Computed values

TiMn3Mg2S8 [C2/m]
functional: r2SCAN
elastic stiffness constant C44: 14.9 GPa
elastic stiffness constant C55: 21.5 GPa
elastic stiffness constant C66: 25.8 GPa
elastic stiffness constant C15: -14.3 GPa
elastic stiffness constant C25: 9.9 GPa
elastic stiffness constant C35: -4.0 GPa

C8H22I4N2Pb [P21/c]
functional: r2SCAN+rVV10
conduction-band effective mass along b: 0.30 m_e
c-axis electron effective mass: 0.32 m_e

Pd6FeTa [P4/mmm]
functional: r2SCAN
magnetic moment per atom: 0.00 μ_B/atom

C9H16O4 [C2/c]
functional: r2SCAN+rVV10
volume per atom: 7.7 Å³/atom